Computed values

According to r2SCAN+rVV10, AgBr9 [C2, no. 5] has a density of 4.63 g cm⁻³.

At the r2SCAN+D3 level, C4H10O3Se3 [P1, no. 1] shows a density of 2.37 g cm⁻³.

According to DFT-r2SCAN, Mo5O2F13 [Cmmm] has a density of 3.85 g cm⁻³, a decomposition energy ΔEd (compound minus competing phases) of 34 meV atom⁻¹, a crystal binding energy relative to isolated atoms of 4.78 eV per atom and a total DOS at the Fermi energy of 0.17 per eV per atom.

According to DFT-PBE, YSc3Al8 [P-4m2] has a density of 3.24 g cm⁻³, a decomposition energy ΔEd (compound minus competing phases) of 6 meV atom⁻¹, a crystal binding energy relative to isolated atoms of 4.16 eV per atom and a total DOS at the Fermi energy of 0.63 per eV per atom.

At the DFT-r2SCAN level, ThNi2H2 [P6/mmm] shows a density of 10.34 g cm⁻³, a decomposition energy ΔEd (compound minus competing phases) of 78 meV atom⁻¹, a crystal binding energy relative to isolated atoms of 4.37 eV per atom and a total DOS at the Fermi energy of 0.46 per eV per atom.

According to DFT-PBE, Sr3Pb5 [Cmcm, no. 63] (spin-restricted) has a density of 7.81 g cm⁻³, a crystal binding energy relative to isolated atoms of 2.89 eV per atom and a total DOS at the Fermi energy of 0.46 per eV per atom.

At the DFT-r2SCAN level, Na2CdSi [P63/mmc] shows a density of 3.37 g cm⁻³, a decomposition energy ΔEd (compound minus competing phases) of -11 meV atom⁻¹, a crystal binding energy relative to isolated atoms of 2.07 eV per atom and a total DOS at the Fermi energy of 0.07 per eV per atom.

At the r2SCAN+U level, NaNiF3 [R3c, no. 161] shows a density of 3.97 g cm⁻³.

At the DFT-r2SCAN level, Mn2O3(OH) [Pmc2_1, no. 26] shows a density of 4.52 g cm⁻³, a decomposition energy ΔEd (compound minus competing phases) of 3 meV atom⁻¹ and a crystal binding energy relative to isolated atoms of 4.71 eV per atom.

According to DFT-r2SCAN, VTc2Ga [Fm-3m, no. 225] has a density of 9.53 g cm⁻³, a crystal binding energy relative to isolated atoms of 5.32 eV per atom and a total DOS at the Fermi energy of 0.86 per eV per atom.

According to DFT-r2SCAN, RbMn2SbS [I4mm, no. 107] has a density of 4.39 g cm⁻³, a decomposition energy ΔEd (compound minus competing phases) of -10 meV atom⁻¹ and a crystal binding energy relative to isolated atoms of 3.35 eV per atom.

At the DFT-r2SCAN level, CoNS [Pca2_1, no. 29] shows a density of 5.80 g cm⁻³ and a crystal binding energy relative to isolated atoms of 4.31 eV per atom.